Computed values

Task: estimate the rev-vdW-DF2 result for the reaction WH2Cp2* → WHCp2* + H* on W(110) (remark: the barrier may be far too high, as the path may not begin at the reactant's lowest pose; it probably has a faster way to split).
Answer: tungsten-hydrogen distance in the activated complex (bond being broken) 2.19 Å, imaginary frequency of the transition state (magnitude, rigid slab) 594 cm^-1, Bader charge on the adsorbate in the transition state (net) -1.71 e and ZPVE correction to the forward barrier height -0.11 eV